At the DFT (r2SCAN) level, a Zn atom (bonded to 4 O; 2.71 Å from the defect) at an O vacancy holding two H (charge +2; as one H on metal and a hydroxyl; the missing O was bonded to 2 In, 1 Ga and 1 Zn; nearest metals In at 2.0 Å, Zn at 2.1 Å, Ga at 2.3 Å, In at 2.8 Å and Zn at 3.2 Å) in a-InGaZnO4 (remark: such values missed their lab check; a learned potential made the glass) shows a QCC C_Q for Zn-67 of -21.8 MHz and a quadrupolar asymmetry of 0.64. According to transition-state theory on ωB97M-V//r2SCAN+rVV10, the reaction O-Hf(NEt2)3* + NH3 → O-Hf(NH2)(NEt2)2* + HNEt2 (co-reactant's ligand exchange; following O-H* + Hf(NEt2)4 → O-Hf(NEt2)3* + HNEt2; the grafted Hf is bonded to one O and one OH of the surface) on hydroxylated α-cristobalite SiO2(101) with 4.9 single silanols per nm² (lateral cell area of 1.63 nm²) (remark: r2SCAN+rVV10 missed its lab check on barriers; a higher saddle may lie on the way; a lower path may exist) has a log10 of the gas-surface reaction rate in s⁻¹ per free site at a reactant gas pressure of 1 Torr and 100 °C of -4.9, a log10 of the gas-surface reaction rate in s⁻¹ per free site at a reactant gas pressure of 1 Torr and 200 °C of -3.5, a log10 of the gas-surface reaction rate in s⁻¹ per free site at a reactant gas pressure of 1 Torr and 300 °C of -2.6, a log10 of the gas-surface reaction rate in s⁻¹ per free site at a reactant gas pressure of 1 Torr and 400 °C of -1.9, a log10 of the rate constant in s⁻¹ from the adsorbed state at 100 °C of -2.2 and a log10 of the rate constant in s⁻¹ from the adsorbed state at 200 °C of 0.9.